{"compound": "Sn₂CuAg₂Ni", "space_group": "No. 71", "method": "PET-OMat-S (machine-learned potential)", "Hill shear modulus [GPa]": 15.44, "Hill Young's modulus E_H [GPa]": 43.56, "Poisson's ratio (Voigt–Reuss–Hill average)": 0.410, "longitudinal acoustic velocity (polycrystalline average) [km s⁻¹]": 3.419, "shear sound speed (polycrystalline) [km s⁻¹]": 1.333, "Debye temperature from elastic constants [K]": 170.6}
{"compound": "Cu₂Mg₂Ba₃As₄", "space_group": "No. 164", "system": "with the lattice vectors of Ba₃Mg₂Cu₂Sb₄", "method": "SevenNet-l3i5+D3(BJ) (machine-learned potential)", "Hill shear modulus [GPa]": 19.02, "Hill Young's modulus E_H [GPa]": 44.12, "elastic tensor component C11 [GPa]": 52.27, "elastic tensor component C12 [GPa]": 10.83, "elastic tensor component C13 [GPa]": 5.47, "elastic tensor component C33 [GPa]": 47.34}
{"compound": "BiZnCaSb", "space_group": "No. 139", "system": "with the lattice vectors of SrZnBiSb", "method": "DFT-PBEsol", "Hill shear modulus [GPa]": 15.31, "Hill Young's modulus E_H [GPa]": 39.26, "elastic tensor component C11 [GPa]": 62.53, "elastic tensor component C12 [GPa]": 38.70, "elastic tensor component C13 [GPa]": 15.91, "elastic tensor component C33 [GPa]": 31.93}
{"compound": "AgCu₂", "space_group": "No. 139", "system": "with the lattice vectors of Pd₂Ag", "method": "EAM (force field)", "Hill shear modulus [GPa]": 22.73, "Hill Young's modulus E_H [GPa]": 62.69, "elastic tensor component C11 [GPa]": 135.6, "elastic tensor component C12 [GPa]": 50.13, "elastic tensor component C13 [GPa]": 74.28, "elastic tensor component C33 [GPa]": 107.8}
{"compound": "Ga₂Ti₆Se", "space_group": "No. 225", "method": "SG4", "Hill shear modulus [GPa]": 39.95, "Hill Young's modulus E_H [GPa]": 107.3, "elastic tensor component C11 [GPa]": 159.3, "elastic tensor component C12 [GPa]": 90.66, "elastic tensor component C44 [GPa]": 44.18}
{"compound": "LuCsTe₂", "space_group": "No. 194", "method": "MACE-MPA-0 (machine-learned potential)", "Hill shear modulus [GPa]": 12.99, "Hill Young's modulus E_H [GPa]": 32.74, "elastic tensor component C11 [GPa]": 36.49, "elastic tensor component C12 [GPa]": 14.21, "elastic tensor component C13 [GPa]": 13.19, "elastic tensor component C33 [GPa]": 53.03}
{"compound": "Ru3Ge", "space_group": "P63/mmc", "method": "MACE-MPA-0 (machine-learned potential)", "Hill shear modulus [GPa]": 58.97, "Hill Young's modulus E_H [GPa]": 165.0, "elastic tensor component C11 [GPa]": 363.9, "elastic tensor component C12 [GPa]": 233.3, "elastic tensor component C13 [GPa]": 212.3, "elastic tensor component C33 [GPa]": 417.1}
{"compound": "KCuIn2Se4", "space_group": "I-42m", "method": "MACE-MPA-0 (machine-learned potential)", "Hill shear modulus [GPa]": 6.41, "Hill Young's modulus E_H [GPa]": 18.17, "elastic tensor component C11 [GPa]": 45.15, "elastic tensor component C12 [GPa]": 33.77, "elastic tensor component C13 [GPa]": 32.37, "elastic tensor component C33 [GPa]": 43.16}
{"compound": "PbZr₃O", "space_group": "No. 63", "method": "SevenNet-0 (machine-learned potential)", "Hill shear modulus [GPa]": 44.14, "Hill Young's modulus E_H [GPa]": 118.9, "Poisson's ratio (Voigt–Reuss–Hill average)": 0.347, "longitudinal acoustic velocity (polycrystalline average) [km s⁻¹]": 4.625, "shear sound speed (polycrystalline) [km s⁻¹]": 2.240, "Debye temperature from elastic constants [K]": 282.1}
{"compound": "AgNaSe", "space_group": "No. 67", "method": "MACE-MPA-0 (machine-learned potential)", "remark": "doubtful: it relaxed to a cell whose proportions differ from the given one's by over 8%", "Hill shear modulus [GPa]": 5.79, "Hill Young's modulus E_H [GPa]": 16.08, "Poisson's ratio (Voigt–Reuss–Hill average)": 0.390, "longitudinal acoustic velocity (polycrystalline average) [km s⁻¹]": 2.790, "shear sound speed (polycrystalline) [km s⁻¹]": 1.187, "Debye temperature from elastic constants [K]": 131.1}
{"compound": "Cu₂Ni₂CoRh", "space_group": "No. 8", "method": "MACE-MPA-0 (machine-learned potential)", "Hill shear modulus [GPa]": 70.87, "Hill Young's modulus E_H [GPa]": 187.3, "Poisson's ratio (Voigt–Reuss–Hill average)": 0.322, "longitudinal acoustic velocity (polycrystalline average) [km s⁻¹]": 5.361, "shear sound speed (polycrystalline) [km s⁻¹]": 2.749, "Debye temperature from elastic constants [K]": 400.5}
{"compound": "Al₄Ga₂As₃Sb₃", "space_group": "No. 156", "method": "PET-OMAD-S+D3(BJ) (machine-learned potential)", "Hill shear modulus [GPa]": 29.74, "Hill Young's modulus E_H [GPa]": 76.63, "elastic tensor component C11 [GPa]": 102.9, "elastic tensor component C12 [GPa]": 39.49, "elastic tensor component C13 [GPa]": 35.11, "elastic tensor component C33 [GPa]": 117.7}
{"compound": "Lu₂Ba₂O₅", "space_group": "No. 12", "method": "MACE-MPA-0 (machine-learned potential)", "Hill shear modulus [GPa]": 27.13, "Hill Young's modulus E_H [GPa]": 69.43, "Poisson's ratio (Voigt–Reuss–Hill average)": 0.280, "longitudinal acoustic velocity (polycrystalline average) [km s⁻¹]": 3.536, "shear sound speed (polycrystalline) [km s⁻¹]": 1.956, "Debye temperature from elastic constants [K]": 246.1}
{"compound": "HfTi2Cu", "space_group": "P4/mmm", "method": "PET-OMat-S (machine-learned potential)", "Hill shear modulus [GPa]": 52.50, "Hill Young's modulus E_H [GPa]": 136.1, "elastic tensor component C11 [GPa]": 177.6, "elastic tensor component C12 [GPa]": 70.96, "elastic tensor component C13 [GPa]": 92.51, "elastic tensor component C33 [GPa]": 137.4}
{"compound": "PbO", "space_group": "P4/nmm", "method": "DFT (LDA)", "Hill shear modulus [GPa]": 19.97, "Hill Young's modulus E_H [GPa]": 51.92, "elastic tensor component C11 [GPa]": 136.3, "elastic tensor component C12 [GPa]": 41.96, "elastic tensor component C13 [GPa]": 15.88, "elastic tensor component C33 [GPa]": 42.19}
{"compound": "PdSi₂", "space_group": "No. 12", "method": "PET-OMat-S (machine-learned potential)", "Hill shear modulus [GPa]": 42.04, "Hill Young's modulus E_H [GPa]": 113.2, "Poisson's ratio (Voigt–Reuss–Hill average)": 0.346, "longitudinal acoustic velocity (polycrystalline average) [km s⁻¹]": 5.611, "shear sound speed (polycrystalline) [km s⁻¹]": 2.725, "Debye temperature from elastic constants [K]": 362.6}